First-principles data

| Compound | Symmetry | Theory | Result |
|---|---|---|---|
| Li₂CuSiO₄ | C2/c, monoclinic | r²SCAN | largest atomic moment 0.65 μB; magnetisation 0.00 T; lead of parallel spins over the best other order -24 meV per magnetic atom |
| VMo₂N₄ | P2₁2₁2, orthorhombic | r²SCAN | largest atomic moment 0.70 μB; magnetisation 0.00 T; lead of parallel spins over the best other order -71.5 meV per magnetic atom |
| LaMn₃V₄O₁₂ | Im3̄, cubic | r2SCAN+U | largest atomic moment 3.64 μB; magnetisation 1.11 T; lead of parallel spins over the best other order 21 meV per magnetic atom |
| FeSc₂Te₄ | C2/m, monoclinic | r2SCAN+rVV10 | largest atomic moment 3.36 μB; magnetisation 0.00 T; size of the spin polarisation at Fermi level 0.00 %; lead of parallel spins over the best other order -34.8 meV per magnetic atom |